Calculated properties

1. Ca2WSeO8 (space group P2/c): DFT-PBEsol volume per atom 12.6 A^3/atom
2. Fe2AlS2 (space group I4/mmm): SCAN theoretical bandgap 0.00 eV
3. oxide argyrodite BrLi$_{6}$O$_{5}$P: DFT (LDA) (remark: doubtful) hole conductivity effective mass (directional harmonic mean) 2.456 m_0
4. Rb2MnI6 (space group Fm-3m), on the lattice of K2MnI6: DFT-HSE06 theoretical bandgap 0.00 eV